Calculated properties

According to DFT-PBE, BrCs$_{4}$I$_{3}$ in Im$\bar{3}$m, no. 229 has a longitudinal speed of sound in a polycrystal of 2.479 km/s, a transverse speed of sound in a polycrystal of 1.394 km/s and an elastic Debye temperature of 129.0 K. At the DFT-r2SCAN level, RuMo in P-3m1 (remark: doubtful) shows a Drude plasma energy (along c) of 5.069 eV and a resistivity times mean free path, ρλ (along c) of 11.23 10⁻¹⁶ Ω m². At the DFT-PBEsol level, LiPt3 in Pm-3m shows a bulk modulus of 214 GPa. At the PET-OMat-S (machine-learned potential) level, Li4SeS in P4/mmm shows an energy of mixing from Li2S and Li2Se in the Fm-3m structure of 6.709 meV/atom.